Computed values

1. RbCoF3 [Pm-3m], at 300 K: r2SCAN+U percentage ratio of third-order to harmonic forces under classical thermal sampling 25, % of heat-carrying phonon scattering from 4ph processes 14, percentage contribution of tunneling to thermal conductivity 8
2. monoclinic Hf1 Mg2 O4 [C2/m, No. 12], calculated at 300 K: DFT (r2SCAN) median mean free path of heat carriers 110 nm, thermal-conductivity-weighted median phonon group velocity 3.5 km s⁻¹, median phonon lifetime (heat-carrying modes) 29 ps
3. tetragonal Cu1 Ga1 Mg2 Se4 [I-42m, No. 121]: DFT (r2SCAN) electronic band gap at room temperature from the r2SCAN meta-GGA 1.23 eV
4. Ag2Sc2HfS6 [P-31m], electrons: r2SCAN + spin-orbit coupling (remark: The undoped crystal's own electrons and holes change the coefficient by 10 μV/K or more up to 10¹⁸ per cm³ at 900 K, and the second set's often at heavier doping and lower temperature too. Those values hang on the gap, and on giving electrons and holes the same relaxation time. r2SCAN usually makes a gap too narrow. HSE06 gives these bands a gap of 1.82 eV) 900 K Seebeck coefficient when doped to 1e+18 carriers per cubic centimeter -671 uV/K, 900 K Seebeck coefficient when doped to 1e+19 carriers per cubic centimeter -509 uV/K, 900 K Seebeck coefficient when doped to 1e+20 carriers per cubic centimeter -314 uV/K, 900 K Seebeck coefficient when doped to 1e+21 carriers per cubic centimeter -138 uV/K